Simulation summary

Compound & Case & Theory & Remark & Result \\
\hline
Si-doped Ru(10$\bar{1}$0) (one substitutional dopant, site 4.6 Å below the surface) & - & r²SCAN+rVV10 on rescaled rev-vdW-DF2 geometries & the same calculation in rev-vdW-DF2 missed its lab check on pure metals & substitutional formation energy E$_{form}$ (Si supplied by solid silicon, Ru removed to solid ruthenium) -0.36 eV \\
the reaction TaCl5* + AlI2* → TaCl4* + AlClI2* on Al-terminated Al3Ta(110) & - & harmonic transition-state theory on optB88-vdW//rev-vdW-DF2 & the same calculation in rev-vdW-DF2 missed its lab check on barriers & common logarithm of the rate constant of the forward reaction in s⁻¹ per site, at 200 °C and unit coverages 11.4; common logarithm of the rate constant of the forward reaction in s⁻¹ per site, at 300 °C and unit coverages 11.6; common logarithm of the rate constant of the forward reaction in s⁻¹ per site, at 400 °C and unit coverages 11.7 \\
clean Si(100)-p(2×2) surface with asymmetric dimers & O atom (in C5O5W; bonded to C, and to Si of the surface) of reacted W(CO)6 (split into C5O5W (on Si) and CO (on Si)), coverage 0.85 × 10¹⁴ cm⁻² & HSE06 ΔSCF on r²SCAN+rVV10 geometries & its lab check passed, but had no case like this; other products may be lower & oxygen 1s ionisation energy referred to the adsorbate-free surface's vacuum level after calibration against a single measured line 538.55 eV \\
model native oxide of W: a-WO$_3$, 4.1 OH nm⁻² & bis(ethylcyclopentadienyl)ruthenium adsorbed on a full inhibitor layer of acetic acid (bound by AcOH + OH* → C2H3O2* + H2O; 3.4 per nm²), cell footprint 1.46 nm² & HSE06-D3(BJ)//r²SCAN+rVV10 & not checked against measurements; its electronic state is in doubt; may be too low, as electrons probably enter the slab's coarsely sampled conduction band; one patch of a glass that a learned potential made & adsorption energy of the intact molecule, negative when bound -0.93 eV \\
gaseous LaCl3(OH2) & name: aquatrichlorolanthanum & B2GP-PLYP-D3(BJ)//ωB97X-D3(BJ) & not checked against measurements & ionisation energy (vertical) 10.91 eV; ionization energy (adiabatic) 9.75 eV; EA_v 0.62 eV; adiabatic electron affinity (EA_a) 0.92 eV; vertical detachment energy (VDE) of the anion 1.41 eV \\
pre-reaction complex of the gas-phase oxidative addition W(CO)$_5$ + H$_2$O → WH(OH)(CO)$_5$ & S = 0 & PBE0-D3(BJ)//ωB97X-D3(BJ) & not checked against measurements & H$_{rel}$ (298 K, separated reactants as zero) -84.7 kJ/mol \\
aqueous-phase reaction of F⁻/NH$_4$⁺ with the low-k OSG model cluster Si(OSiH$_3$)$_3$–CH$_3$ that breaks the Si–C bond & associative alternative to the most favorable pathway found, 1 M etchant as a preformed complex, 3 added explicit waters & PBE0-D3(BJ)/SMD//B3LYP-D4 & this method missed its lab check & maximum Gibbs energy rise from the reactants or any minimum to a later transition state at 25 °C 186.3 kJ/mol \\
Ru on the Si sublattice at the (011) twin in C54 TiSi$_2$ & 3.53 solute atoms per nm², with a the shortest axis and c the longest & r²SCAN & - & shortest Ru–Si interatomic distance 2.40 Å; shortest Ru–Ti interatomic distance 2.54 Å; net Bader charge of the Ru solute atom -1.01 e; expansion normal to the boundary relative to the clean boundary 0.04 Å \\
reaction Mo(N(CH3)2)4* → Mo(CH3NCH2)(N(CH3)2)3* + H* on Mo(110) precovered with 11.4 H per nm² & 1.75 nm² of surface per periodic cell & rev-vdW-DF2 & this method missed its lab check on clean surfaces' barriers & activation energy (E$_a$) relative to the adsorbed reactant state 0.57 eV; saddle-point energy with respect to the gaseous reactant -2.35 eV; coverage-induced shift of the transition-state energy from its clean-surface value, both relative to the gas phase 1.27 eV \\
an O vacancy in amorphous In-Ga-Zn oxide (In:Ga:Zn = 2:1:3) & mean over 4 sites with 1 In + 1 Ga + 2 Zn around the O site & HSE06 & a learned potential made the glass; not checked against measurements & minimum one-hop energy barrier for vacancy migration, charge +2 0.59 eV \\
the gas-phase reaction CH3C(O)OH + cyclo[OSiH2OSiH2OSiH2] → CH3C(O)OSiH2OSiH2OSiH2OH & second reactant: a molecular model of a siloxane ring of three Si; surface modeled: silica & ωB97M-V//ωB97X-D3(BJ) & not checked against measurements & activation enthalpy at 298 K relative to the separated reactants on the singlet surface 50.0 kJ/mol \\
Al(CH$_3$)$_2$* + TiCl$_4$* ⟶ Al(CH$_3$)$_2$Cl* + TiCl$_3$* step at the Al-terminated γ-TiAl (110) slab & - & rev-vdW-DF2 & this method puts whole depositions too far uphill & energy change of the surface reaction, each species adsorbed on its own 0.09 eV \\